DFT results

Within r²SCANh, RbAg2AuS2 in #15 (remark: doubtful: it includes the strain energy of another functional's geometry) is found to have an E − E(C2/m order, 67% unlike pairs) of 0.709 meV/atom.
Ag2Cr2SnS6 in C2/m (C2/m order with 33% unlike pairs) was studied in r2SCAN (remark: doubtful: the cells may differ in a second way, such as a distortion that only some of them made, so their differences needn't come from the stated change), where its E − E(C2/m order, 67% unlike pairs) equals 11.74 meV/atom.
HfZn3AlGa2 in #1 was studied in HSE06 (remark: doubtful: it includes the strain energy of another functional's geometry), where its E − E(C2/m order, 67% unlike pairs) equals 1.877 meV/atom.